CoPdSi2 (No. 31), periodic 2/2 multilayer / HSE12 / volume: 13 Å³ per atom